DFT results

Crystal	Case	Theory	Remark	Result
Zn-for-Al substitution at the (211) twin boundary in θ-CuAl2	substituting for Al 0.7 Å from the boundary plane, one solute atom per 0.74 nm²	DFT-r2SCAN	not checked against measurements	solute segregation energy, referenced to a substitutional site in bulk CuAl2 (negative values favour segregation) -0.23 eV
Co substituting for Al at the coincidence interface of Al-terminated θ-CuAl2(001) with O-terminated α-quartz SiO2(0001)	one solute atom per 1.08 nm², matched at 3:5 surface cells, rotated by 15°, SiO2 strained by 3.5% and -0.4%	RPBE	not checked against measurements; an idealized interface, with no sites tried inside the SiO2; the partner has distorted; may depend strongly on the coverage; the solute relaxes over 1 Å off that site	E_seg at the most stable segregation site, relative to a substitutional site in bulk CuAl2 (negative if bound) -1.29 eV
W substituting for Al at the coincidence interface of Al-terminated θ-CuAl2(001) with Ti(0001)	one solute atom per 1.08 nm², matched at 3:15 surface cells, rotated by 15°, Ti strained by 0.1% and -3.6%	RPBE	not checked against measurements; an idealized interface, with no sites tried inside the Ti; the partner has distorted; the interface was relaxed in a higher electronic state	E_seg at the most stable segregation site, relative to a substitutional site in bulk CuAl2 (negative if bound) -0.85 eV
Ru substituting for Al at the coincidence interface of Al-terminated θ-CuAl2(001) with two sheets of graphene	substituting on the most compressed Al site, one solute atom per 1.08 nm², matched at 3:20 surface cells, rotated by 15°, graphene strained by 3.5% and -0.4%	r2SCAN+rVV10	not checked against measurements; an idealized interface, with no sites tried inside the graphene	solute segregation energy, referenced to a substitutional site in bulk CuAl2 (negative values favour segregation) -0.11 eV
W substituting for Cu at the coincidence interface of Al-terminated θ-CuAl2(001) with Ta-terminated WC-type TaN(0001)	one solute atom per 1.08 nm², matched at 3:15 surface cells, rotated by 15°, TaN strained by 0.1% and -3.7%	DFT-PBEsol	not checked against measurements; an idealized interface, with no sites tried inside the TaN	E_seg at the most stable segregation site, relative to a substitutional site in bulk CuAl2 (negative if bound) -1.21 eV